DFT results

crystal, case, theory, remark, a_iso(²⁷Al) [MHz], ²⁷Al anisotropic hyperfine constant b (A∥ = a + 2b) [MHz]
AlN, "potassium-for-aluminum substitution (K_{Al}), charge +1, spin 3/2, about C3v symmetry, nucleus: Al with 4 N at 1.88 to 1.90 Å, 3.25 Å from the atom with the most spin, mean of 3 alike", PBEsol on HSE06 geometries, a state with opposed spins is lower; the ground state is unsure; the isotropic part lacks core polarization, 0.39, 0.24
α-Al2O3, "carbon–carbon complex (C_{O}–C_{O}), charge -1, spin 1/2, about C1 symmetry, nucleus: Al with 3 O at 1.79 to 1.84 Å and 2 C at 1.93 to 1.95 Å, 1.95 Å from the atom with the most spin", HSE06, the isotropic part lacks core polarization, 0.98, 15.4